{"formula": "CrFePd6", "sg": "I4mm, #107", "xc": "DFT (LDA)", "remark": "doubtful: the run may have ended in a false, metastable or unconverged electronic or spin state", "magnetic moment [μB/atom]": 0.33}